Simulation summary

Within RPBE//rev-vdW-DF2, HCl* → Cl* + H* on Rh(100) (remark: no saddle, as the path falls straight to the products; a reactant or product has no intact minimum) is found to have a top of the proposed energy profile, with the gas-phase reactant as the zero of energy of 0.03 eV. Within r²SCAN+rVV10//rev-vdW-DF2, the decomposition of MoO2Br2* to MoOBr2* + O* over silicon-terminated Mo3Si(110) with preadsorbed bromine (7.4 atoms/nm²) (1.35 nm² of surface per periodic cell) (remark: the same calculation in rev-vdW-DF2 missed its lab check on clean surfaces' barriers; the layer rearranges into a higher form than its reference, and a lower one may exist; any barrier to entering the layer is left out; no saddle, and the path may rise further) is found to have a top of the proposed energy profile, with the gas-phase reactant as the zero of energy of 0.03 eV. Within RPBE//rev-vdW-DF2, the step Al(CH3)2Cl* → Al(CH3)2* + Cl* on Cl-precovered NiAl(110) (Al/Ni termination, 7.5 Cl nm⁻²) (0.94 nm² of surface per periodic cell) (remark: no saddle was found on the path) is found to have a top of the proposed energy profile, with the gas-phase reactant as the zero of energy of 2.36 eV and a peak energy shift ΔE_peak vs. the clean surface (proposed path, gas-referenced energies) of 2.31 eV. Within RPBE//rev-vdW-DF2, I2* → 2 I* on Al/Rh-terminated RhAl(110) (remark: no saddle, as the path falls straight to the products; a reactant or product has no intact minimum) is found to have a top of the proposed energy profile, with the gas-phase reactant as the zero of energy of -0.94 eV. dissociation of adsorbed SiH3CH3 into SiH2CH3* and H* on the Ni/Si-terminated (111) surface of NiSi at an EtCp precoverage of 1.9 nm⁻² (1.54 nm² of surface per periodic cell) was studied in optB88-vdW//rev-vdW-DF2 (remark: the same calculation in rev-vdW-DF2 missed its lab check on clean surfaces' barriers; any barrier to entering the layer is left out; no saddle was found on the path), where its top of the proposed energy profile, with the gas-phase reactant as the zero of energy equals -0.31 eV. the reaction BH2OC(CF3)(CHC(CF3)(O))* → BHOC(CF3)(CHC(CF3)(O))* + H* on Ir(111) was studied in rev-vdW-DF2 (remark: this method missed its lab check; the path may not begin at the reactant's pose; no saddle was found on the path), where its top of the proposed energy profile, with the gas-phase reactant as the zero of energy equals -2.24 eV. the reaction AlH3(N(CH3)3)* → AlH3* + N(CH3)3* on Al/Sc-terminated Al3Sc(111) precovered with 3.0 (Cp) per nm² (2.03 nm² cell) was studied in optB88-vdW//rev-vdW-DF2 (remark: the same calculation in rev-vdW-DF2 missed its lab check on clean surfaces' barriers; may include a further rebuilding of the surface; no saddle was found on the path), where its top of the proposed energy profile, with the gas-phase reactant as the zero of energy equals -0.72 eV. the reaction Al(CH3CH(CH2)CH3)2(hfac)* → Al(CH3CH(CH2)CH3)(hfac)* + CH3CH(CH2)CH3* on Al/Cu-terminated θ-CuAl2(101) (hfac: hexafluoroacetylacetonate) was studied in RPBE//rev-vdW-DF2 (remark: the barrier may be far too high, as the top wasn't joined to the reactant; no saddle, as the path falls straight to the products; further bonds break past the saddle), where its top of the proposed energy profile, with the gas-phase reactant as the zero of energy equals 0.78 eV.